| Crystal | Space group | Method | Computed band gap [eV] |
|---|---|---|---|
| ScMnAl2Si2 | P6_3/mmc, no. 194 | r2SCAN | 0.0 |
| AuInSe2 | P42/m | HSE06 | 3.2 |
| LiWSbO6 | P312, no. 149 | DD-r2SCANH with spin-orbit coupling | 4.6 |
| silver metasilicate | P2_12_12_1, no. 19 | HSE06 | 2.0 |